Computed values

vdW-DF2 run on SrMgO4 (space group C2) finished: formation energy = -2.06 eV/atom
DFT-PBEsol run on Ti2GeO (space group R3m) finished: elastic constant C13 = 115.5 GPa, elastic constant C33 = 336.5 GPa, elastic constant C44 = 8.51 GPa, Poisson's ratio (Hill average) = 0.397
DFT-HSE06 run on LiCd2GaS4 (space group I-42m), +1.5% biaxial strain in the (001) plane (remark: doubtful: two programs disagree under PBEsol) finished: shortest distance from S to its first shell of neighbours = 2.294 Å
PET-OMAD-S (machine-learned potential) run on CdZn2STe2 (space group C222) finished: bulk modulus = 58 GPa
DFT-PBEsol run on HfZr4MoN6 (space group P3m1) finished: volume = 11.4 Å³/atom
PBEsol+DMFT run on MnPbAl2 (space group I4/mmm) finished: calculated band gap = 0.00 eV
DFT-PBEsol run on Ni2AgGe (space group P4/mmm) finished: density of states within about 0.2 eV of the Fermi level = 0.710 states/eV per atom, mean Fermi velocity = 3.169 10⁵ m/s, shear modulus (Hill average) = 38.17 GPa, Young's modulus (Hill average) = 106.6 GPa, elastic constant C11 = 257.8 GPa, elastic constant C12 = 87.65 GPa
EAM (force field) run on Pt2Al3 (space group P-3m1) (remark: without LO-TO splitting) finished: highest zone-center phonon frequency = 313 cm-1
PBEsol+D3 run on Sr2Sb2O2S3 (space group C2/m), -2.4% biaxial strain in the (001) plane finished: energy relative to the unstrained cell = 9.635 meV/atom, mean in-plane stress, positive in tension = -3.229 GPa
PET-OMat-S (machine-learned potential) run on Mg2Hg4Se5Te (space group P3m1), on the lattice of Mg2Cd4Se5Te finished: lowest optical phonon at the zone centre (negative if imaginary) = 15.52 cm⁻¹
PET-OMat-S (machine-learned potential) run on NbVRh4Sn2 (space group Cmmm) (remark: not the ground state) finished: bulk modulus = 186 GPa
PET-OMat-S (machine-learned potential) run on NbWSiC3 (space group P3m1), +1.6% biaxial strain in the (10-10) plane finished: lowest optical phonon at the zone centre (negative if imaginary) = 65.88 cm⁻¹